First-principles data

compound; space group; case; functional; remark; formation enthalpy [eV]
Nb1 S2 Te2 W1; -; neutral sulfur antisite on the tellurium site (next to 2 Nb and 1 W) in a sheet, 36-atom cell, from the pure elements; r2SCAN+SOC; doubtful: it includes the strain energy of another functional's geometry; -1.16
Ag1 Al3 Ge2 Y3; No. 157; neutral missing germanium atom, 27-atom cell, from the pure elements; GGA-PBEsol; -; 2.33
Hf1 Pt1 Te6 Zr1; No. 156; neutral missing tellurium atom (site 3 of 6), 36-atom cell, from the pure elements; rVV10; -; 3.21
Co4 Ga3 Mn1; No. 166; neutral missing cobalt atom (8-fold site), 32-atom cell, from the pure elements; r2SCAN meta-GGA; -; 0.68
Nb1 Ru2 Zr1; No. 123; neutral niobium antisite on the zirconium site, 32-atom cell, from the pure elements; PET-OMAD-S (machine-learned potential); -; 1.02
Sn2Ge3SiN8; Imm2; neutral N vacancy (next to 2 Ge and 2 Sn), 28-atom cell, from the pure elements; r2SCAN meta-GGA; -; 1.94
Al2 In6 P5 Sb3; No. 6; neutral missing phosphorus atom (site 4 of 5), 32-atom cell, from the pure elements; r2SCAN meta-GGA; doubtful; 2.24
Bi1 Ca1 Cu1; No. 157; neutral bismuth antisite on the calcium site, 27-atom cell, from the pure elements; r2SCAN+SOC; doubtful: it includes the strain energy of another functional's geometry; 3.22
MgMoO4; Cmcm; neutral Mo vacancy, 36-atom cell, from the pure elements; DFT-LDA; doubtful: it includes the strain energy of another functional's geometry; 12.37
Al1 Fe1 Ir1 Nb1; No. 216; neutral missing iridium atom, 32-atom cell, from the pure elements; r2SCAN meta-GGA; -; 2.81
Zr4NbN5; R-3m; neutral C interstitial, 30-atom cell, from the pure elements; r2SCAN+SOC; -; 3.82
Al2 As1 P1; No. 160; neutral missing arsenic atom (site 1 of 4), 48-atom cell, from the pure elements; GGA-PBEsol; -; 3.73